Calculated properties

Task: estimate the BLYP result for a (001) film of AgCl (about 8 Å thick, with Na for the outermost Ag).
Answer: electron affinity (EA) 3.30 eV

Q: What does r²SCAN+rVV10 give for hexagonal GeSb4Te7 (space group No. 164)?
A: The cell length a is 4.269 Å and the c lattice constant is 24.14 Å.
Measurements on it find a = 4.21, c = 23.65 Å (hexagonal).

Q: What does HSE06 give for a (10-10) film of YbZnPb (about 8 Å thick, with Hg for the outermost Zn)?
A: The calculated band gap Eg is 0.00 eV.

Q: What does HSE06 give for the (001) surface of ScSe2 (space group C2/m) (15.7 Å film)?
A: The calculated band gap Eg is 1.51 eV.

Q: What does HSE06 give for Al at the Ga position in BaGa2Pd3 (space group No. 191) (site fraction 1/12)?
A: The substitution energy is -0.12 eV.

Task: estimate the PBEsol result for Na at the Ti position in δ′-NTi2 (site fraction 1/20).
Answer: D(E) averaged from about 0.4 eV below to about 0.4 eV above EF 0.542 states/eV per atom

Q: What does r2SCAN give for Ce2Si7 (1 1 0) (space group No. 65) (22.8 Å thin film) (remark: doubtful: the average over energy may be far from the value at the Fermi level itself, and can even change the other way)?
A: The D(E) averaged from about 0.2 eV below to about 0.2 eV above EF is 0.783 states/eV per atom.

Task: estimate the PBEsol result for Al3Ir2RhZr3 (space group No. 189).
Answer: C33 173.6 GPa, C44 88.81 GPa, ν_VRH 0.380, isotropic aggregate VP 5.035 km/s, S-wave velocity of the polycrystalline material 2.218 km/s and Debye temperature from elastic constants 290.1 K